Relaxed structures from a DFT study of Mn on Mg's site in MgZn7Se8 (F-43m)

They can include metastable forms and reference structures, such as a clean host or a free molecule. Learned potentials proposed many of the starting structures, and made any amorphous part.

A periodic cell (Mg3MnSe32Zn28, charge +3, atomic moments summing to 2.3 μB), relaxed in r2SCAN:
64
Lattice="0 11.4043 0 -11.4043 0 0 0 0 11.4043" pbc="T T T"
Mg -5.693 5.71 0.005
Zn -8.53 8.527 0.049
Zn -2.877 2.874 0.05
Se -10.002 1.401 1.431
Se -4.291 1.431 1.414
Se -7.175 4.228 1.449
Se -1.423 4.284 1.423
Se -9.97 7.111 1.413
Se -4.202 7.201 1.439
Se -7.121 9.977 1.424
Se -1.369 10.036 1.356
Zn -2.862 0.087 2.856
Zn -5.717 2.861 2.865
Zn -0.046 2.873 2.874
Zn -8.542 5.685 2.864
Zn -2.853 5.726 2.851
Zn -11.317 8.541 2.853
Zn -5.678 8.547 2.852
Zn -8.531 11.356 2.873
Se -7.175 1.46 4.231
Se -9.94 4.226 4.233
Se -1.44 7.203 4.198
Se -4.199 9.96 4.198
Se -1.417 1.433 4.284
Se -4.265 4.287 4.266
Se -7.113 7.133 4.268
Se -9.968 9.982 4.282
Zn -8.55 2.846 5.712
Zn -2.864 2.861 5.716
Zn -5.707 5.689 5.706
Mg -0.008 5.711 5.692
Zn -8.54 8.537 5.716
Zn -2.852 8.549 5.678
Mg -5.692 11.392 5.692
Zn -0.002 11.394 5.707
Se -9.986 1.415 7.133
Se -7.128 4.271 7.129
Se -4.268 7.133 7.113
Se -1.423 9.978 7.121
Se -4.229 1.457 7.175
Se -1.448 4.225 7.178
Se -9.943 7.172 7.177
Se -7.179 9.954 7.179
Zn -8.548 0.033 8.547
Zn -5.711 2.844 8.548
Zn -11.371 2.852 8.544
Zn -8.554 5.688 8.549
Zn -2.864 5.684 8.541
Zn -5.718 8.536 8.539
Zn -0.049 8.529 8.533
Zn -2.874 11.353 8.532
Se -4.232 4.224 9.94
Se -7.178 7.17 9.94
Se -7.135 1.417 9.984
Se -1.436 1.394 10.013
Se -9.981 4.261 9.98
Se -1.417 7.114 9.968
Se -10.01 9.969 10.014
Se -4.286 9.98 9.967
Zn -2.859 8.54 11.317
Mn -11.376 0.029 11.382
Zn -8.541 2.857 11.372
Zn 0.001 5.681 11.398
Zn -5.715 11.393 11.401

A periodic cell (Mg3MnSe32Zn28, charge +3, atomic moments summing to 3.8 μB), relaxed in r2SCAN with forces of up to 0.10 eV/Å left:
64
Lattice="0 11.4043 0 -11.4043 0 0 0 0 11.4043" pbc="T T T"
Zn -2.856 2.851 0.044
Zn -8.552 8.548 0.044
Se -9.969 1.436 1.407
Se -4.276 1.423 1.424
Se -7.167 4.232 1.444
Se -1.418 4.291 1.423
Se -9.977 7.124 1.424
Se -7.11 9.983 1.425
Se -1.422 9.977 1.429
Se -4.226 7.173 1.462
Zn -5.719 2.848 2.847
Zn -8.551 5.68 2.847
Zn -2.868 0.009 2.866
Zn -0.041 2.853 2.859
Zn -2.868 5.696 2.865
Zn -11.39 8.531 2.866
Zn -5.702 8.53 2.865
Zn -8.549 11.365 2.856
Se -7.173 1.458 4.218
Se -9.944 4.228 4.219
Se -1.459 7.166 4.232
Se -4.235 9.943 4.234
Se -1.425 1.428 4.28
Se -4.279 4.268 4.277
Se -7.133 7.122 4.277
Se -9.971 9.976 4.279
Mg -5.7 0.003 5.7
Zn -8.541 2.859 5.68
Zn -2.859 2.851 5.714
Mg -11.399 5.703 5.699
Zn -5.709 5.691 5.702
Zn -8.548 8.541 5.715
Zn -2.871 8.529 5.692
Zn 0.001 11.4 5.696
Se -9.963 1.441 7.104
Se -7.121 4.279 7.126
Se -4.277 7.123 7.134
Se -1.425 9.979 7.11
Se -4.216 1.459 7.179
Se -1.445 4.234 7.169
Se -9.943 7.186 7.181
Se -7.168 9.956 7.172
Zn -8.54 0.041 8.531
Zn -11.366 2.86 8.532
Zn -5.687 2.856 8.543
Zn -8.544 5.712 8.543
Zn -2.855 5.682 8.545
Zn -5.717 8.545 8.547
Zn -0.041 8.548 8.547
Zn -2.853 11.365 8.547
Se -4.215 4.226 9.948
Se -7.178 7.188 9.948
Se -7.108 1.44 9.968
Se -1.405 1.445 9.963
Se -9.962 4.291 9.966
Se -1.423 7.125 9.974
Se -9.955 9.997 9.958
Se -4.273 9.978 9.974
Mn -11.396 0.001 11.39
Zn -8.544 2.857 11.366
Zn -11.401 5.695 11.39
Mg -5.699 5.705 11.402
Zn -2.862 8.536 11.383
Zn -5.704 11.401 11.391

A periodic cell (Mg3MnSe32Zn28, charge +1, atomic moments summing to 3.8 μB), relaxed in r2SCAN with forces of up to 0.16 eV/Å left:
64
Lattice="0 11.4043 0 -11.4043 0 0 0 0 11.4043" pbc="T T T"
Zn -2.861 2.853 0.028
Zn -8.552 8.542 0.03
Se -4.279 1.422 1.424
Se -9.954 1.455 1.433
Se -7.168 4.231 1.442
Se -1.426 4.288 1.424
Se -9.978 7.119 1.426
Se -7.115 9.977 1.425
Se -1.426 9.973 1.433
Se -4.23 7.17 1.455
Zn -2.851 0.003 2.845
Zn -5.71 2.849 2.84
Zn -8.548 5.686 2.84
Zn -11.395 8.547 2.845
Zn -8.558 11.365 2.849
Zn -0.04 2.846 2.852
Zn -2.864 5.702 2.859
Zn -5.697 8.537 2.858
Se -7.171 1.454 4.218
Se -9.947 4.23 4.22
Se -1.456 7.168 4.231
Se -4.234 9.946 4.232
Se -1.43 1.421 4.28
Se -4.28 4.268 4.275
Se -7.132 7.12 4.273
Se -9.978 9.972 4.28
Zn -11.398 0.002 5.702
Mg -5.697 0.001 5.697
Zn -8.545 2.854 5.682
Zn -2.853 2.854 5.711
Mg -11.401 5.705 5.697
Zn -5.704 5.695 5.702
Zn -8.545 8.545 5.711
Zn -2.863 8.536 5.695
Se -9.967 1.436 7.109
Se -7.124 4.274 7.121
Se -4.276 7.124 7.132
Se -1.424 9.979 7.118
Se -4.224 1.455 7.175
Se -1.446 4.237 7.164
Se -9.947 7.177 7.176
Se -7.163 9.955 7.164
Zn -8.548 0.028 8.541
Zn -11.375 2.854 8.542
Zn -5.691 2.855 8.55
Zn -8.543 5.709 8.548
Zn -2.852 5.687 8.55
Zn -5.712 8.548 8.55
Zn -0.031 8.552 8.562
Zn -2.848 11.375 8.561
Se -4.233 4.237 9.949
Se -7.167 7.171 9.95
Se -7.115 1.431 9.968
Se -1.437 1.47 9.964
Se -9.97 4.286 9.967
Se -1.426 7.122 9.98
Se -9.935 9.964 9.96
Se -4.276 9.977 9.979
Mn -11.388 0.014 11.386
Zn -5.704 0.002 11.399
Zn -8.549 2.852 11.368
Zn -11.398 5.694 11.399
Mg -5.698 5.705 11.401
Zn -2.847 8.552 11.394

A periodic cell (Mg3MnSe32Zn28, charge -1, atomic moments summing to 1.8 μB), relaxed in r2SCAN with forces of up to 0.11 eV/Å left:
64
Lattice="0 11.4043 0 -11.4043 0 0 0 0 11.4043" pbc="T T T"
Zn -8.597 2.803 0.019
Mg -5.706 5.699 0.003
Zn -2.819 8.586 0.025
Se -10.012 1.387 1.397
Se -4.262 1.427 1.426
Se -7.175 4.227 1.449
Se -1.421 4.281 1.414
Se -9.973 7.141 1.43
Se -7.116 9.978 1.417
Se -1.406 10.001 1.407
Se -4.234 7.161 1.457
Zn -8.586 0.017 2.809
Zn -11.379 2.815 2.808
Zn -5.708 2.838 2.839
Zn -8.559 5.695 2.842
Zn -2.837 5.7 2.849
Zn -5.689 8.561 2.849
Zn -0.043 8.581 2.823
Zn -2.822 11.367 2.824
Se -7.173 1.455 4.229
Se -9.948 4.234 4.231
Se -1.423 1.423 4.264
Se -4.276 4.272 4.266
Se -7.121 7.126 4.267
Se -1.461 7.161 4.255
Se -4.235 9.943 4.256
Se -9.976 9.97 4.265
Zn -11.395 0.003 5.695
Mg -5.713 0.001 5.694
Zn -8.572 2.832 5.693
Zn -2.835 2.845 5.691
Mg -11.4 5.692 5.7
Zn -5.699 5.697 5.704
Zn -8.549 8.559 5.695
Zn -2.833 8.564 5.725
Se -9.975 1.422 7.138
Se -4.246 1.464 7.141
Se -7.134 4.269 7.118
Se -4.268 7.128 7.132
Se -9.939 7.159 7.148
Se -1.41 9.993 7.137
Se -1.455 4.237 7.165
Se -7.157 9.943 7.165
Zn -2.829 0.039 8.572
Zn -5.696 2.846 8.551
Zn -0.027 2.813 8.59
Zn -8.559 5.703 8.554
Zn -2.829 5.708 8.566
Zn -11.364 8.582 8.581
Zn -5.689 8.565 8.565
Zn -8.583 11.369 8.592
Se -4.24 4.25 9.941
Se -7.157 7.165 9.942
Se -7.125 1.428 9.97
Se -1.435 1.426 9.992
Se -9.975 4.273 9.971
Se -1.415 7.144 9.982
Se -9.983 9.982 10
Se -4.258 9.986 9.977
Zn -5.691 0.007 11.397
Zn -2.831 2.832 11.382
Zn -11.391 5.709 11.401
Zn -8.575 8.578 11.382
Mn -0.01 11.4 11.37

A periodic cell (Mg3MnSe32Zn28, charge -1, atomic moments summing to 3.9 μB), relaxed in r2SCAN with forces of up to 0.16 eV/Å left:
64
Lattice="0 11.4043 0 -11.4043 0 0 0 0 11.4043" pbc="T T T"
Zn -2.847 2.842 0.002
Mg -5.705 5.698 0.001
Zn -8.562 8.558 0.001
Mn -0.022 11.383 0.008
Se -9.957 1.447 1.447
Se -4.275 1.425 1.421
Se -1.422 4.278 1.42
Se -9.974 7.126 1.421
Se -7.123 9.979 1.421
Se -7.167 4.232 1.452
Se -4.236 7.164 1.454
Se -1.464 9.938 1.463
Zn -2.844 0.008 2.843
Zn -0.006 2.84 2.843
Zn -5.698 2.855 2.842
Zn -8.543 5.701 2.841
Zn -11.391 8.558 2.842
Zn -8.565 11.395 2.841
Zn -2.853 5.694 2.852
Zn -5.704 8.547 2.853
Se -7.163 1.456 4.23
Se -9.945 4.24 4.232
Se -1.455 7.166 4.234
Se -4.236 9.946 4.237
Se -1.421 1.423 4.274
Se -4.277 4.275 4.273
Se -7.124 7.123 4.273
Se -9.976 9.979 4.276
Zn -11.4 0 5.699
Zn -8.559 2.84 5.698
Zn -2.839 2.86 5.69
Zn -5.701 5.699 5.701
Mg -0.002 5.699 5.702
Zn -2.85 8.55 5.707
Zn -8.54 8.558 5.693
Mg -5.704 11.402 5.702
Se -9.977 1.423 7.126
Se -7.129 4.272 7.123
Se -4.274 7.127 7.125
Se -1.421 9.981 7.124
Se -4.231 1.461 7.156
Se -1.455 4.237 7.164
Se -9.941 7.169 7.159
Se -7.162 9.945 7.164
Zn -2.837 5.71 8.544
Zn -5.69 8.561 8.544
Zn -8.552 0.005 8.554
Zn -11.394 2.847 8.555
Zn -5.7 2.846 8.553
Zn -8.555 5.698 8.555
Zn 0 8.559 8.561
Zn -2.843 11.402 8.56
Se -1.451 1.455 9.949
Se -4.233 4.245 9.94
Se -7.16 7.17 9.941
Se -9.949 9.955 9.949
Se -7.123 1.425 9.976
Se -9.976 4.277 9.976
Se -1.418 7.129 9.977
Se -4.272 9.983 9.976
Zn -5.699 0.001 11.401
Zn -8.56 2.839 11.394
Zn -11.398 5.701 11.401
Zn -2.842 8.559 11.393

A periodic cell (Mg3MnSe32Zn28, atomic moments summing to 4.5 μB), relaxed in r2SCAN with forces of up to 0.16 eV/Å left:
64
Lattice="0 11.4043 0 -11.4043 0 0 0 0 11.4043" pbc="T T T"
Zn -2.847 2.843 0.005
Zn -8.561 8.557 0.008
Se -4.276 1.427 1.424
Se -7.162 4.238 1.446
Se -1.422 4.279 1.421
Se -9.976 7.125 1.424
Se -7.118 9.976 1.424
Se -1.449 9.956 1.448
Se -9.943 1.458 1.456
Se -4.229 7.168 1.453
Zn -2.844 0.001 2.842
Zn -5.71 2.849 2.848
Zn -0.007 2.841 2.844
Zn -8.552 5.689 2.847
Zn -11.401 8.561 2.839
Zn -8.56 11.388 2.842
Zn -2.849 5.7 2.852
Zn -5.693 8.545 2.853
Se -7.167 1.453 4.231
Se -9.947 4.236 4.234
Se -1.453 7.169 4.231
Se -4.232 9.947 4.235
Se -1.424 1.426 4.274
Se -4.275 4.274 4.271
Se -7.128 7.126 4.271
Se -9.976 9.976 4.276
Mg -5.697 0.004 5.697
Zn -8.555 2.843 5.695
Zn -2.848 2.849 5.704
Mg -11.4 5.707 5.696
Zn -5.702 5.699 5.7
Zn -2.848 8.55 5.699
Zn -8.551 8.55 5.706
Zn -11.402 11.403 5.7
Se -9.976 1.426 7.124
Se -7.127 4.274 7.122
Se -4.273 7.129 7.125
Se -1.421 9.979 7.122
Se -4.231 1.456 7.165
Se -1.45 4.24 7.159
Se -9.945 7.168 7.166
Se -7.162 9.952 7.159
Zn -5.697 2.848 8.55
Zn -5.707 8.552 8.549
Zn -8.558 0 8.557
Zn -11.402 2.843 8.556
Zn -8.553 5.701 8.552
Zn -2.847 5.695 8.55
Zn -0.003 8.559 8.562
Zn -2.843 11.393 8.56
Se -1.458 1.459 9.943
Se -4.235 4.238 9.943
Se -7.167 7.168 9.944
Se -9.944 9.948 9.946
Se -7.122 1.426 9.972
Se -9.976 4.277 9.973
Se -1.423 7.126 9.975
Se -4.276 9.977 9.975
Mn -11.398 0.009 11.397
Zn -8.559 2.841 11.395
Zn -11.402 5.699 11.402
Mg -5.697 5.707 11.4
Zn -2.84 8.561 11.398
Zn -5.701 11.403 11.402

A periodic cell (Mg3MnSe32Zn28, charge +2, atomic moments summing to 3 μB), relaxed in r2SCAN:
64
Lattice="0 11.4043 0 -11.4043 0 0 0 0 11.4043" pbc="T T T"
Zn -2.859 2.851 0.046
Mg -5.699 5.704 -0.001
Zn -8.551 8.546 0.046
Se -9.967 1.438 1.412
Se -4.279 1.42 1.424
Se -7.168 4.23 1.445
Se -1.42 4.289 1.421
Se -9.978 7.12 1.423
Se -7.112 9.981 1.424
Se -1.419 9.979 1.423
Se -4.23 7.17 1.455
Zn -8.546 5.683 2.849
Zn -2.863 0.015 2.864
Zn -5.714 2.852 2.85
Zn -0.045 2.853 2.861
Zn -2.868 5.702 2.864
Zn -11.38 8.535 2.865
Zn -5.695 8.53 2.867
Zn -8.549 11.361 2.859
Se -7.174 1.456 4.219
Se -9.947 4.227 4.22
Se -1.458 7.166 4.23
Se -4.235 9.943 4.232
Se -1.425 1.422 4.28
Se -4.28 4.267 4.277
Se -7.134 7.121 4.277
Se -9.976 9.977 4.28
Zn -11.393 0.007 5.704
Zn -8.542 2.859 5.685
Zn -2.854 2.854 5.712
Zn -5.705 5.695 5.704
Mg 0.001 5.704 5.699
Zn -8.547 8.546 5.714
Zn -2.87 8.53 5.692
Mg -5.7 11.403 5.699
Se -9.964 1.44 7.109
Se -7.123 4.277 7.123
Se -4.279 7.122 7.135
Se -1.425 9.979 7.109
Se -4.22 1.456 7.175
Se -1.448 4.232 7.167
Se -9.946 7.182 7.177
Se -7.17 9.954 7.17
Zn -8.538 0.042 8.535
Zn -11.365 2.863 8.535
Zn -5.688 2.858 8.543
Zn -8.543 5.712 8.543
Zn -2.853 5.683 8.546
Zn -5.715 8.548 8.547
Zn -0.045 8.544 8.546
Zn -2.857 11.361 8.546
Se -4.22 4.225 9.948
Se -7.178 7.184 9.948
Se -7.114 1.439 9.964
Se -1.408 1.439 9.963
Se -9.963 4.286 9.963
Se -1.423 7.121 9.976
Se -9.962 9.993 9.959
Se -4.278 9.979 9.976
Mn -11.393 0.006 11.392
Zn -5.706 0.007 11.391
Zn -8.541 2.86 11.366
Zn -11.391 5.694 11.39
Zn -2.86 8.539 11.379

A periodic cell (Mg7MnSe64Zn56, charge +1, atomic moments summing to 3.8 μB), relaxed in r2SCAN:
128
Lattice="-11.4043 0 11.4043 0 11.4043 11.4043 -11.4043 11.4043 0" pbc="T T T"
Mg -5.702 5.699 0.002
Zn -8.556 8.554 0.014
Zn -2.838 0.02 2.837
Zn -8.56 11.407 2.848
Zn -5.705 2.854 2.851
Zn -8.55 5.698 2.855
Zn -2.854 5.711 2.855
Zn -11.392 8.551 2.854
Zn -5.7 8.555 2.855
Se -4.274 4.27 4.275
Se -7.129 7.126 4.276
Se -9.978 9.978 4.274
Se -12.821 12.826 4.273
Mg -5.702 0 5.702
Zn -8.553 2.855 5.699
Zn -2.851 2.855 5.705
Mg -11.403 5.699 5.703
Zn -5.702 5.706 5.704
Mg -0.002 5.699 5.702
Zn -14.253 8.554 5.701
Zn -8.552 8.556 5.705
Zn -2.853 8.556 5.702
Zn -11.402 11.403 5.708
Mg -5.703 11.403 5.704
Zn -8.557 14.251 5.7
Se -7.13 4.271 7.131
Se -4.275 7.128 7.132
Se -12.832 9.973 7.128
Se -9.979 12.827 7.129
Se -9.947 7.16 7.16
Se -7.162 9.945 7.163
Se -15.646 12.857 7.162
Se -12.861 15.643 7.162
Zn -8.57 0.019 8.568
Zn -11.406 2.857 8.559
Zn -5.699 2.855 8.553
Zn -14.257 5.704 8.553
Zn -8.552 5.711 8.552
Zn -2.854 5.699 8.55
Zn -17.11 8.555 8.559
Zn -11.403 8.554 8.555
Zn -5.705 8.557 8.552
Zn -0.014 8.555 8.554
Zn -14.252 11.406 8.558
Zn -8.556 11.402 8.554
Zn -11.408 14.252 8.556
Zn -5.705 14.252 8.553
Zn -8.558 17.106 8.556
Se -7.16 7.16 9.948
Se -9.946 9.942 9.945
Se -12.862 12.859 9.948
Se -15.646 15.644 9.948
Se -9.982 4.273 9.981
Se -12.833 7.125 9.977
Se -15.682 9.973 9.979
Se -4.273 9.979 9.978
Se -18.537 12.825 9.988
Se -7.131 12.827 9.977
Se -9.979 15.675 9.978
Se -12.83 18.526 9.979
Zn -14.249 2.855 11.404
Zn -8.562 2.856 11.404
Zn -11.406 5.711 11.405
Mg -5.704 5.698 11.403
Zn -14.255 8.555 11.408
Zn -8.557 8.554 11.401
Zn -2.854 8.552 11.391
Zn -17.102 11.403 11.409
Mg -11.405 11.4 11.405
Zn -5.71 11.403 11.401
Zn -14.255 14.252 11.403
Zn -8.557 14.253 11.406
Zn -11.405 17.101 11.405
Mn -11.412 22.791 11.419
Se -12.829 4.271 12.829
Se -9.979 7.125 12.832
Se -18.538 9.978 12.833
Se -7.131 9.973 12.83
Se -21.376 12.835 12.841
Se -15.682 12.828 12.834
Se -4.273 12.825 12.82
Se -12.833 15.676 12.832
Se -9.979 18.524 12.831
Se -12.841 21.344 12.841
Se -15.649 7.159 12.863
Se -12.866 9.942 12.865
Se -9.949 12.859 12.862
Se -18.574 15.639 12.866
Se -7.163 15.642 12.861
Se -15.644 18.566 12.86
Zn -11.407 2.855 14.25
Zn -5.705 8.554 14.25
Zn -8.558 5.702 14.254
Zn -11.41 8.555 14.254
Zn -14.256 11.403 14.255
Zn -8.56 11.406 14.252
Zn -17.112 14.252 14.256
Zn -11.405 14.252 14.254
Zn -14.257 17.105 14.255
Se -15.647 9.945 15.649
Se -18.571 12.858 15.645
Se -7.162 12.856 15.647
Se -21.349 15.639 15.642
Se -9.948 15.643 15.647
Se -12.862 18.566 15.642
Se -15.632 21.35 15.629
Se -12.862 7.159 15.651
Se -9.981 9.974 15.682
Se -12.834 12.828 15.682
Se -15.683 15.676 15.68
Se -18.535 18.532 15.682
Zn -8.562 8.555 17.107
Zn -11.41 11.404 17.103
Zn -14.259 14.253 17.108
Zn -17.112 17.104 17.107
Se -12.832 9.978 18.539
Se -9.988 12.827 18.536
Se -18.538 15.674 18.534
Se -15.685 18.531 18.53
Se -15.645 12.858 18.571
Se -12.868 15.64 18.571
Se -21.355 18.567 18.572
Se -18.585 21.349 18.582
Zn -14.25 11.409 19.965
Se -15.643 15.638 21.347
Se -12.835 12.83 21.377
Se -18.574 18.567 21.353
Se -21.384 21.354 21.381

A periodic cell (Mg7MnSe64Zn56, atomic moments summing to 4.5 μB), relaxed in r2SCAN with forces of up to 0.10 eV/Å left:
128
Lattice="-11.4043 0 11.4043 0 11.4043 11.4043 -11.4043 11.4043 0" pbc="T T T"
Zn -8.559 8.559 -0.001
Zn -2.847 -0.001 2.846
Zn 0.002 2.847 2.847
Zn -11.408 8.559 2.847
Zn -8.56 11.407 2.847
Zn -5.703 2.852 2.85
Zn -8.555 5.705 2.85
Zn -2.85 5.702 2.851
Zn -5.703 8.554 2.852
Se -4.276 4.274 4.277
Se -7.129 7.127 4.277
Se -9.979 9.979 4.271
Se -12.829 12.828 4.272
Zn -8.556 2.85 5.705
Zn -2.85 2.852 5.702
Zn -5.703 5.702 5.704
Zn -14.257 8.553 5.703
Zn -8.555 8.556 5.702
Zn -2.85 8.554 5.705
Zn -11.405 11.405 5.702
Mg -5.702 11.403 5.703
Zn -8.555 14.255 5.702
Mg -11.402 17.105 5.704
Se -7.129 4.274 7.13
Se -4.276 7.127 7.13
Se -12.83 9.978 7.129
Se -9.98 12.828 7.129
Se -9.944 7.162 7.161
Se -7.164 9.942 7.163
Se -15.647 12.865 7.161
Se -12.866 15.646 7.164
Zn -8.557 -0.001 8.557
Zn -5.704 2.85 8.556
Zn -14.256 5.703 8.552
Zn -8.556 5.701 8.556
Zn -2.849 5.705 8.555
Zn -17.108 8.555 8.553
Zn -11.405 8.553 8.554
Zn -5.702 8.556 8.555
Zn 0.001 8.559 8.559
Zn -14.256 11.405 8.554
Zn -8.553 11.405 8.553
Zn -2.847 11.408 8.559
Zn -11.406 14.257 8.553
Zn -5.704 14.255 8.553
Zn -8.554 17.107 8.554
Se -7.161 7.161 9.945
Se -9.943 9.944 9.943
Se -12.862 12.864 9.945
Se -15.644 15.646 9.942
Se -9.981 4.269 9.98
Se -12.83 7.126 9.98
Se -15.681 9.977 9.98
Se -4.271 9.979 9.98
Se -18.538 12.827 9.981
Se -7.129 12.828 9.98
Se -9.98 15.679 9.98
Se -12.828 18.537 9.981
Mn -11.403 0.002 11.402
Zn -8.558 2.848 11.406
Zn -11.406 5.701 11.405
Zn -14.255 8.554 11.405
Zn -8.555 8.553 11.405
Zn -2.847 8.56 11.407
Zn -17.109 11.404 11.406
Mg -11.404 11.402 11.405
Zn -5.703 11.405 11.405
Zn -14.256 14.255 11.405
Zn -8.554 14.257 11.405
Zn -2.849 14.253 11.402
Mg -17.106 17.104 11.406
Zn -11.405 17.108 11.405
Mg -5.703 17.105 11.404
Se -12.83 4.269 12.83
Se -9.98 7.127 12.83
Se -18.539 9.978 12.831
Se -7.129 9.978 12.83
Se -21.368 12.845 12.843
Se -15.681 12.827 12.83
Se -4.272 12.829 12.829
Se -12.83 15.679 12.83
Se -9.98 18.537 12.829
Se -12.846 21.368 12.845
Se -15.646 7.162 12.864
Se -12.866 9.943 12.866
Se -9.945 12.864 12.863
Se -18.568 15.646 12.866
Se -7.164 15.646 12.867
Se -15.647 18.567 12.865
Zn -8.554 5.702 14.254
Zn -11.406 8.554 14.255
Zn -5.704 8.553 14.256
Zn -14.255 11.405 14.255
Zn -8.555 11.406 14.257
Zn -17.109 14.256 14.254
Zn -11.405 14.255 14.256
Zn -14.258 17.107 14.256
Se -12.863 7.162 15.648
Se -15.644 9.943 15.646
Se -18.565 12.865 15.647
Se -7.161 12.865 15.648
Se -21.346 15.647 15.646
Se -9.942 15.646 15.645
Se -12.866 18.566 15.647
Se -15.646 21.347 15.645
Se -9.98 9.978 15.681
Se -12.83 12.828 15.682
Se -15.683 15.679 15.681
Se -18.533 18.529 15.681
Zn -8.553 8.554 17.106
Zn -11.406 11.404 17.109
Zn -14.257 14.257 17.106
Zn -17.108 17.106 17.107
Mg -11.406 17.105 17.106
Mg -17.106 22.805 17.107
Se -12.829 9.979 18.539
Se -9.981 12.828 18.538
Se -18.533 15.679 18.532
Se -15.683 18.53 18.532
Se -15.647 12.866 18.565
Se -12.868 15.647 18.566
Se -21.347 18.567 18.566
Se -18.568 21.346 18.567
Zn -11.409 14.254 19.96
Se -15.647 15.647 21.345
Se -18.565 18.566 21.348
Se -12.844 12.847 21.368
Se -21.366 21.368 21.366

A periodic cell (Mg3MnSe32Zn28, charge +2, net moment 3 μB), relaxed in HSE06 with forces of up to 0.10 eV/Å left:
64
Lattice="0 11.4043 0 -11.4043 0 0 0 0 11.4043" pbc="T T T"
Zn -2.854 2.847 0.032
Mg -5.696 5.706 -0.001
Zn -8.554 8.548 0.031
Zn -2.855 8.545 -0.001
Se -9.957 1.443 1.424
Se -4.264 1.416 1.423
Se -7.157 4.243 1.448
Se -1.418 4.276 1.417
Se -9.983 7.136 1.422
Se -7.126 9.983 1.417
Se -1.421 9.978 1.422
Se -4.242 7.16 1.454
Zn -5.703 2.847 2.846
Zn -8.552 5.697 2.846
Zn -0.033 2.849 2.856
Zn -2.854 5.704 2.852
Zn -5.699 8.546 2.854
Zn -0.001 8.543 2.856
Zn -8.551 11.368 2.856
Zn -2.856 11.396 2.856
Se -7.166 1.457 4.23
Se -9.945 4.236 4.229
Se -1.456 7.159 4.243
Se -4.243 9.944 4.242
Se -1.425 1.417 4.265
Se -4.27 4.274 4.269
Se -7.127 7.13 4.27
Se -9.984 9.976 4.266
Zn -8.552 2.85 5.698
Zn -2.849 2.848 5.702
Zn -5.702 5.698 5.7
Mg -0.001 5.706 5.696
Zn -2.856 8.545 5.698
Zn -8.552 8.553 5.702
Zn -11.402 11.403 5.699
Mg -5.696 11.4 5.695
Se -9.977 1.424 7.119
Se -7.123 4.279 7.124
Se -4.272 7.13 7.128
Se -1.418 9.982 7.123
Se -4.231 1.457 7.166
Se -1.45 4.245 7.156
Se -9.944 7.171 7.164
Se -7.156 9.952 7.156
Zn -8.542 0.021 8.539
Zn -11.38 2.859 8.539
Zn -0.033 8.546 8.549
Zn -2.856 11.368 8.548
Zn -5.699 2.849 8.553
Zn -8.553 5.704 8.553
Zn -2.848 5.698 8.552
Zn -5.703 8.554 8.553
Se -4.228 4.235 9.945
Se -7.166 7.173 9.944
Se -7.121 1.423 9.976
Se -1.421 1.44 9.953
Se -9.977 4.28 9.976
Se -1.423 7.136 9.982
Se -9.961 9.982 9.955
Se -4.265 9.978 9.983
Mn -11.401 0.001 11.402
Zn -8.544 2.857 11.38
Zn -11.401 5.701 11.4
Zn -5.7 11.403 11.4

A periodic cell (Mg3MnSe32Zn28, charge +1, net moment 4 μB), relaxed in HSE06:
64
Lattice="0 11.4043 0 -11.4043 0 0 0 0 11.4043" pbc="T T T"
Zn -2.862 2.853 0.004
Zn -8.549 8.539 0.002
Zn -2.852 8.547 0.002
Se -4.268 1.423 1.422
Se -9.95 1.452 1.433
Se -1.427 4.276 1.421
Se -9.976 7.133 1.422
Se -7.127 9.974 1.418
Se -1.427 9.972 1.432
Se -7.153 4.248 1.453
Se -4.244 7.16 1.46
Zn -5.702 2.845 2.844
Zn -0.03 2.846 2.848
Zn -8.554 5.698 2.844
Zn -0.004 8.546 2.845
Zn -8.556 11.37 2.847
Zn -2.853 11.394 2.844
Zn -2.855 5.703 2.854
Zn -5.701 8.547 2.855
Se -7.166 1.454 4.234
Se -9.947 4.237 4.234
Se -1.455 7.16 4.248
Se -4.241 9.946 4.247
Se -1.425 1.418 4.269
Se -4.273 4.274 4.273
Se -7.127 7.127 4.274
Se -9.983 9.976 4.268
Zn -8.558 2.844 5.699
Zn -2.849 2.847 5.7
Mg -11.401 5.707 5.695
Zn -5.703 5.696 5.699
Zn -2.852 8.55 5.704
Zn -8.553 8.552 5.7
Zn -11.403 11.402 5.701
Mg -5.694 11.403 5.694
Se -9.978 1.422 7.13
Se -7.128 4.275 7.121
Se -1.452 4.254 7.148
Se -4.272 7.13 7.125
Se -7.147 9.949 7.147
Se -1.415 9.984 7.138
Se -4.235 1.458 7.164
Se -9.942 7.166 7.162
Zn -8.546 0 8.543
Zn -11.398 2.856 8.542
Zn -5.7 2.851 8.551
Zn -8.549 5.702 8.55
Zn -2.851 5.698 8.55
Zn -0.011 8.55 8.559
Zn -5.703 8.551 8.55
Zn -2.85 11.387 8.559
Se -4.245 4.25 9.944
Se -7.151 7.157 9.943
Se -7.125 1.423 9.972
Se -1.43 1.458 9.967
Se -9.977 4.277 9.973
Se -1.42 7.136 9.981
Se -9.946 9.972 9.969
Se -4.266 9.98 9.983
Mn -11.397 0.005 11.389
Zn -8.542 2.859 11.382
Zn -11.402 5.698 11.402
Mg -5.695 5.707 11.399
Zn -5.703 11.402 11.402
